Calculated properties

## Mo2AlRh [P4/mmm]
optB88-vdW results
density of states within about 0.2 eV of the Fermi level: 0.616 states/eV per atom
mean Fermi velocity: 3.379 10⁵ m/s

## RbVTe3 [C2221]
PBEsol results
computed band gap: 0.00 eV

## orthorhombic KAuSe [Cmcm]
OFR2 results
formation energy: -0.75 eV per atom

## Cu2InAlTe2Se2 [P1]
r2SCAN+D4 results
formation energy: -0.49 eV per atom